Computed values

r²SCAN+SOC gives the (10-10) facet of hexagonal InAgSr (P-62m) (13.5-Å-thick slab) a calculated electronic band gap of 0.00 eV.
DFT-HSE06 gives the (100) facet of tetragonal ZnIr3 (I4/mmm) (7.6-Å-thick slab) a calculated electronic band gap of 0.00 eV.
HISS gives the (101) facet of tetragonal Al5Pt4Rh (P4/m) (5.6-Å-thick slab) a calculated electronic band gap of 0.00 eV.
DFT-HSE06 gives the (10-10) surface of AuSn2Sb (R-3m) (4.8 Å film) a calculated electronic band gap of 0.00 eV.
DFT-r2SCAN predicts that RbHS (Cmcm) has a calculated electronic band gap of 3.60 eV.
DFT-r2SCAN predicts that tetragonal GaAlAu10Ca2 (P-4m2) has a calculated electronic band gap of 0.00 eV.
DFT-r2SCAN gives the (101) facet of tetragonal NiRb2Br4Cl2 (I4/mmm) (11.6-Å-thick slab) a calculated electronic band gap of 0.32 eV.
DFT-HSE06 predicts that the (100) facet of tetragonal NaCsPo (P4/nmm) (8.0-Å-thick slab) has a calculated electronic band gap of 1.86 eV.